Computed values

Nb2Co2In (P4/mbm) by DFT (PBEsol) -> lowest optical phonon at the zone centre (negative if imaginary) 101.6 cm⁻¹
ordered GaTe0.5Se0.5 (C2/m), 2D sheet, 2-layer stack by HSE12 -> electron affinity 3.65 eV
TiTaPt2Al4 (Pmm2) by r2SCAN meta-GGA -> lattice constant a 3.917 Å, lattice constant b 3.858 Å, lattice constant c 8.290 Å, density 9.636 g/cm³, mean distance to the nearest neighbour 2.746 Å, mean distance from Ta to its 12 nearest neighbours 2.805 Å
In2GeSTe2 (I4mm), O at the S position, 1 out of 5 by HSE06 hybrid DFT -> substitution energy -1.41 eV
(100)-oriented ordered Mg0.5Hg0.5Te surface (Pmn21), 11.5 Å slab by HSE06 hybrid DFT -> calculated band gap 2.01 eV
CaInCl3 (Cmcm), Zn substituting for In, 1 in 6 by DD-RSH-CAM -> calculated widest gap near the Fermi level 3.019 eV, calculated gap between filled and empty levels 3.019 eV, net spin moment of the cell 1 μB, largest spin moment on one atom 0.390 μB
(110)-oriented β-tungsten surface, 4.4 Å slab by r2SCAN meta-GGA -> work function 4.59 eV; vs experiment: W (phase not stated): work function 5.25 eV (single crystal, (110) face, 298 K, cleaned by flashing to 2100 K, field emission electron beam)
Sr3Pb2Nb4O15 (P3m1) by mBEEF (remark: doubtful: it includes the strain energy of another functional's geometry) -> formation energy -2.82 eV per atom